DFT results

bare α-quartz SiO2(0001), closed by siloxane bridges, reaction MeOH → OMe* + H* (dissociative adsorption), 1.44 nm² cell / r²SCAN+rVV10 (remark: the saddle covers only part of the step; the saddle may be that of another motion) / change in the cell's outward dipole (at the transition state, from the surface before the step) 0.27 e Å
(111)-oriented silicon in which every top surface atom carries one H atom, etch step (*Si)GeH2(OH) + HCl(g) → *SiH + GeH2Cl(OH)(g) (HCl breaking the last Ge-Si back bond), in-plane cell area of 1.15 nm² / r²SCAN+rVV10 / change in the cell's outward dipole (at the transition state, from the surface before the step) -0.01 e Å / Hirshfeld charge of the reacting Si atom (at the transition state) 0.06 e / Hirshfeld charge of the reacting Ge atom (at the transition state) 0.40 e / Hirshfeld charge of the reacting Cl atom (at the transition state) -0.24 e / Hirshfeld charge of the reacting H atom (at the transition state) -0.04 e / change in the cell's outward dipole (after the step, with any gaseous product gone, from the surface before the step) 0.17 e Å